First-principles data

We ran r2SCAN on FeCoP (P4/nmm) and found that its unscreened free-electron (Drude) plasma energy is 2.00 eV, its first (lowest) plasmon energy is 22.27 eV, its αs (opaque sample) is 44 %, its visible light transmittance of a 10 nm film is 16 %, its spectral width of the hyperbolic regime is 0.00 eV and its average interband dielectric loss factor ε″ over the 800–2500 nm band is 29.
We ran r2SCAN on Ba2SrMg (#99) and found that its unscreened free-electron (Drude) plasma energy is 2.17 eV, its smallest eigenvalue of the unscreened plasma frequency tensor is 1.26 eV, its first (lowest) plasmon energy is 7.30 eV, its −ε1/ε2 at 633 nm is 0.72, its αs (opaque sample) is 42 % and its visible light transmittance of a 10 nm film is 51 %.
When YSc2O4 (#63) is calculated with r2SCAN, the unscreened free-electron (Drude) plasma energy is 2.85 eV, the smallest eigenvalue of the unscreened plasma frequency tensor is 1.42 eV, the first (lowest) plasmon energy is 2.25 eV, the interband absorption onset energy is 0.49 eV, the spectral width of the transmission window above the plasmon is 3.54 eV and the −ε1/ε2 at 633 nm is 0.28.
When CrMnFeSb (#216) is calculated with r2SCAN, the unscreened free-electron (Drude) plasma energy is 1.87 eV, the first (lowest) plasmon energy is 19.17 eV, the αs (opaque sample) is 51 %, the visible light transmittance of a 10 nm film is 26 % and the average interband dielectric loss factor ε″ over the 800–2500 nm band is 18.